DFT results

compound  symmetry  case  functional  remark  result
coherently strained Al0.25Ga0.75N on GaN(0001)  -  Ga atom (bonded to 3 N at 1.98 to 2.10 Å and 1 Ga at 2.67 Å; 1.8 Å from the defect's centre; 1.7 Å into the Al0.25Ga0.75N from the interface at the Ga face (0001) of GaN) at an N vacancy (charge -1; 1.0 Å into the Al0.25Ga0.75N from the interface at the Ga face (0001) of GaN) in a stack  HSE06 ΔSCF  atoms' shifts narrowly missed their lab check; one small model of the interface; the alloy is an ordered stand-in  Ga 2p core-level shift relative to the same atom in the defect-free structure -0.86 eV
amorphous Ga2O3  -  Ga atom (neighbours O at 1.83, 1.94, 2.03 and 2.06 Å; H at 1.62 Å; nearest metal Ga at 3.06 Å; 1.62 Å from the defect) at an O vacancy holding two H (charge 0; as two H on metals; the missing O was bonded to 3 Ga; nearest metals Ga at 1.6 Å, Ga at 2.0 Å, Ga at 2.1 Å, Ga at 3.0 Å and Ga at 3.6 Å)  r²SCAN ΔSCF  not checked against measurements; a learned potential made the glass  Ga 2p BE shift vs. mean Ga BE of the defect-free film -0.21 eV
amorphous gallium zinc oxide with an atomic Ga:Zn ratio of 5:1  -  Ga atom (neighbours O at 1.90, 1.92, 2.00 and 2.00 Å; H at 1.61 Å; nearest metal Ga at 2.93 Å; 1.61 Å from the defect) at an O vacancy with one H 2.1 Å away (charge -1; as H on metal; the missing O was bonded to 3 Ga; the metals nearest to the vacant site are Ga at 1.5 Å, Ga at 1.6 Å, Ga at 2.1 Å, Ga at 3.2 Å and Zn at 3.3 Å)  HSE06 ΔSCF on r²SCAN geometries  not checked against measurements; a learned potential made the glass; metals trap two of the electrons; without the cell's charged background, about 0.2 eV higher per unit of positive charge  Ga 2p BE shift vs. mean Ga BE of the defect-free film -0.23 eV
amorphous In-Ga-Zn-O (In:Ga:Zn = 2:3:1)  -  Ga atom (neighbours O at 1.88, 1.92 and 1.95 Å; H at 1.51 Å; nearest metal Ga at 3.05 Å; 1.51 Å from the defect) at an O vacancy holding one H (charge -1; as H on metal; the missing O was bonded to 2 In and 2 Ga; nearest metals In at 1.6 Å, In at 2.1 Å, Ga at 2.2 Å, Ga at 2.3 Å and Zn at 3.4 Å)  HSE06 ΔSCF on r²SCAN geometries  not checked against measurements; a learned potential made the glass; metals trap two of the electrons, and in HSE06 such forms are almost never as stable as charge +1; without the cell's charged background, about 0.2 eV higher per unit of positive charge  Ga 2p BE shift vs. mean Ga BE of the defect-free film 0.07 eV
amorphous indium gallium oxide with an atomic In:Ga ratio of 1:5  -  Ga atom (with a share of the trapped electrons; neighbours O at 1.86, 1.91 and 1.98 Å; nearest metal Ga at 2.38 Å; 5.47 Å from the defect) at interstitial H (charge -1; as a hydroxyl; nearest metals Ga at 2.6 Å, Ga at 2.6 Å, Ga at 2.8 Å, Ga at 2.8 Å and In at 3.0 Å)  LAK ΔSCF on r²SCAN geometries  not checked against measurements; a learned potential made the glass; the structure isn't a minimum in HSE06; metals trap two of the electrons, and in HSE06 such forms are almost never as stable as charge +1; includes a lasting rearrangement of the glass; without the cell's charged background, about 0.2 eV higher per unit of positive charge  Ga 2p BE shift vs. mean Ga BE of the defect-free film -0.19 eV
amorphous gallium zinc oxide with an atomic Ga:Zn ratio of 2:1  -  Ga atom (neighbours O at 1.95, 1.95, 1.96 and 1.99 Å; H at 1.69 Å; nearest metal Ga at 2.67 Å; 1.69 Å from the defect) at an O vacancy with one H 2.0 Å away (charge -1; as H on metal; the missing O was bonded to 2 Ga and 2 Zn; the metals nearest to the vacant site are Ga at 1.5 Å, Zn at 1.6 Å, Ga at 2.0 Å, Zn at 2.7 Å and Zn at 2.8 Å)  r²SCAN ΔSCF  not checked against measurements; a learned potential made the glass; metals trap two of the electrons; without the cell's charged background, about 0.2 eV higher per unit of positive charge  Ga 2p BE shift vs. mean Ga BE of the defect-free film -0.47 eV
amorphous indium gallium oxide with an atomic In:Ga ratio of 1:2  -  random atom, pristine  LAK ΔSCF on r²SCAN geometries  not checked against measurements; a learned potential made the glass  Ga 2p XPS binding-energy shift from the element's mean in the defect-free film (16-site average) -0.12 eV; Ga 2p BE shift vs. the defect-free film's Ga mean (lowest of 16 sites) -0.53 eV; shift in Ga 2p core-electron binding energy (ΔCEBE) from the Ga average of the film without defects, maximum of 16 sites 0.33 eV; 1-standard-deviation spread of the Ga 2p XPS chemical shift over 16 sites 0.25 eV; average Ga 2p chemical shift for gallium bonded to 4 O (7 sites, relative to the mean gallium binding energy in the defect-free film) -0.17 eV; average Ga 2p chemical shift for gallium bonded to 5 O (8 sites, relative to the mean gallium binding energy in the defect-free film) -0.08 eV
amorphous In-Ga-Zn-O (In:Ga:Zn = 3:2:1)  -  Ga atom (neighbours O at 1.84, 1.86, 1.93, 2.08 and 2.09 Å; nearest metal Ga at 2.99 Å), undefected host, quenched structure no. 8  LAK ΔSCF on r²SCAN geometries  not checked against measurements; a learned potential made the glass  Ga 2p BE shift vs. mean Ga BE of the defect-free film -0.12 eV
wurtzite gallium(III) nitride  P63mc  interstitial W (W_i), charge 0, atom: Ga with 3 N at 1.90 to 2.43 Å and 1 W at 2.31 Å, 2.3 Å from the defect  PBEsol ΔSCF on r²SCAN geometries  such values missed their lab check, which had only other elements; metastable, as the same atoms form a lower defect  EB(Ga 2p) − EB(Ga 2p, perfect crystal) -0.48 eV
amorphous InGaZnO4  -  metal atom (of those within 4 Å) whose 1s level changes most at interstitial H (charge +1)  HSE06 ΔSCF on r²SCAN geometries  not checked against measurements; a learned potential made the glass; without the cell's charged background, about 0.2 eV higher per unit of positive charge; some sites include a lasting rearrangement of the glass  Ga 2p core-level shift (CLS) averaged over 26 Ga sites and referenced to the mean Ga binding energy in the defect-free film 0.30 eV; Ga 2p binding energy minus its mean value in the defect-free film (minimum over 26 Ga sites) -0.16 eV; Ga 2p BE shift vs. the defect-free film's Ga mean (highest of 26 sites occupied by Ga) 0.69 eV; average Ga 2p chemical shift for gallium bonded to 4 O (18 sites, relative to the mean gallium binding energy in the defect-free film) 0.33 eV; In 3d core-level shift (CLS) averaged over 13 In sites and referenced to the mean In binding energy in the defect-free film 0.11 eV
amorphous In-Ga-Zn-O (In:Ga:Zn = 1:3:6)  -  Ga atom (neighbours O at 1.83, 1.85, 1.88 and 2.00 Å; nearest metal Zn at 3.10 Å; 2.0 Å from the defect) at an O vacancy (charge +2; the missing O was bonded to 1 Ga and 3 Zn; nearest metals Ga at 2.0 Å, Zn at 2.1 Å, Zn at 2.7 Å, Zn at 2.8 Å and Ga at 3.4 Å)  LAK ΔSCF on r²SCAN geometries  not checked against measurements; a learned potential made the glass; without the cell's charged background, about 0.2 eV higher per unit of positive charge  Ga 2p BE shift vs. mean Ga BE of the defect-free film 0.65 eV
amorphous gallium zinc oxide with an atomic Ga:Zn ratio of 1:2  -  Ga atom (neighbours O at 1.83, 1.83, 1.85 and 1.89 Å; nearest metal Zn at 3.02 Å), undefected host, quenched structure no. 5  LAK ΔSCF on r²SCAN geometries  not checked against measurements; a learned potential made the glass  Ga 2p BE shift vs. mean Ga BE of the defect-free film -0.33 eV
amorphous Ga-Zn oxide (Ga:Zn = 1:1)  -  Ga atom (neighbours O at 1.81, 1.82, 1.83 and 1.88 Å; nearest metal Zn at 3.12 Å; 2.46 Å from the defect) at interstitial H (charge +1; as a hydroxyl; nearest metals Zn at 2.5 Å, Ga at 2.5 Å, Ga at 2.5 Å, Ga at 2.6 Å and Zn at 2.8 Å)  LAK ΔSCF on r²SCAN geometries  not checked against measurements; a learned potential made the glass; includes a lasting rearrangement of the glass; without the cell's charged background, about 0.2 eV higher per unit of positive charge  Ga 2p BE shift vs. mean Ga BE of the defect-free film 0.30 eV
a-Al2O3/a-InGaZnO4 stack  -  Ga atom (bonded to 3 O at 1.77 to 1.80 Å and 1 S at 2.28 Å; bonded to the added S; 1.0 Å into the amorphous InGaZnO4 from the interface) at an O vacancy with added S (charge +2; 1.6 Å into the amorphous InGaZnO4 from the interface) in a stack  PBEsol ΔSCF on HSE06 geometries  atoms' shifts narrowly missed their lab check; one small model of the interface  gallium 2p binding energy minus its average over the interior of the amorphous InGaZnO4 lacking the defect 0.19 eV; initial-state (IS) core-level shift ΔEIS of Ga 2p, with the mean binding energy inside the defect-free amorphous InGaZnO4 taken as zero 0.32 eV; total minus initial-state Ga 2p BE shift, both measured from the mean line inside the amorphous InGaZnO4 with the defect absent -0.13 eV
GaN/SiO2 heterostructure formed on the polar surfaces of GaN  -  Ga atom (bonded to 3 N at 2.01 to 2.04 Å and 1 Si at 2.48 Å; 1.8 Å from the defect's centre; 0.5 Å into the GaN from the interface at the Ga face (0001) of GaN) at an O vacancy (charge 0; 0.7 Å into the amorphous SiO2 from the interface at the Ga face (0001) of GaN) in a stack  HSE06 ΔSCF  atoms' shifts narrowly missed their lab check; one small model of the interface  Ga 2p core-level shift (CLS) from the mean binding energy inside the GaN in the absence of the defect -0.37 eV
amorphous In-Ga-Zn-O (In:Ga:Zn = 1:2:1)  -  Ga atom (neighbours O at 1.83, 1.90 and 1.93 Å; H at 1.54 Å; nearest metal Zn at 2.82 Å; 1.54 Å from the defect) at an O vacancy holding one H (charge +1; as H on metal; the missing O was bonded to 1 In and 2 Ga; nearest metals Ga at 1.7 Å, In at 2.7 Å, Ga at 2.9 Å, Ga at 3.0 Å and Zn at 3.1 Å)  HSE06 ΔSCF on r²SCAN geometries  not checked against measurements; a learned potential made the glass; without the cell's charged background, about 0.2 eV higher per unit of positive charge  Ga 2p BE shift vs. mean Ga BE of the defect-free film -0.19 eV